perovskite YTiO3 (Pnma), Cl substituting for O (5-fold site), 1 in 24 by r2SCAN meta-GGA => substitutional energy 4.88 eV
kesterite Cu2ZnSnSe4 (I-4), Zr substituting for Cu (site 2 of 2), 1 in 10 by PET-OMAD-S+D3(BJ) (machine-learned potential) => substitutional energy -0.11 eV
tetragonal YPdBC (P4/nmm, #129), neutral Pd on the Y site (Pd$_{Y}$), 32-atom supercell, elemental reference states by PET-MAD-S 1.6 (machine-learned potential) => ΔE$_f$ 4.81 eV
rhombohedral Pt$_2$CuIn$_4$ (R-3m, #166), (11-20) surface, film 10.7 angstroms in thickness by HSE06 hybrid DFT => calculated bandgap energy 0.00 eV
monoclinic SrLaGa$_2$ (P2$_1$/m, #11), (010) surface, film 6.5 angstroms in thickness by MACE-MPA-0 (machine-learned potential) => E$_{surf}$ 0.69 J m-2
tetragonal actinium oxybromide (P4/nmm, #129), (100) surface, film 4.3 angstroms in thickness by r²SCAN+D3(BJ)-ATM => electron affinity (EA) 2.10 eV
Ni3Sn-type La$_3$Al (P6$_3$/mmc, #194), (0001) surface, film 8.1 angstroms in thickness by r²SCAN+SOC => E$_{surf}$ 0.87 J m-2
tetragonal SrCa$_2$Ga$_2$ (P4/mbm, #127), (100) surface, film 12.3 angstroms in thickness by DFT (PBEsol) => calculated bandgap energy 0.00 eV
tetragonal Fe$_5$Pt$_4$Pd (P4/mmm, #123), (101) surface, film 10.6 angstroms in thickness by DFT-LDA => near-Fermi-level density of states (DOS, window half-width ≈ 0.2 eV) 0.895 states/eV per atom, spin polarisation of the electronic states near the Fermi level -51.57 %, maximum site-projected spin moment 3.157 μB
monoclinic La$_3$In$_2$Ga$_2$ (C2/m, #12), (010) surface, film 4.1 angstroms in thickness by HSE06 hybrid DFT => near-Fermi-level density of states (DOS, window half-width ≈ 0.2 eV) 0.896 states/eV per atom
cubic rubidium hexabromotitanate(IV) (Fm-3m, #225), Sb substitutional on Ti (Sb$_{Ti}$), substitution level 1/4 by DD-RSH-CAM => calculated energy separation between the highest filled and lowest empty states 1.766 eV, total magnetic moment per cell 1 μB, maximum site-projected spin moment 0.214 μB
LaY3Te4 (Cmmm), neutral Y vacancy (site 1 of 2), 48-atom cell by HISS => near-Fermi-level density of states (DOS, window half-width ≈ 0.4 eV) 0.491 states/eV per atom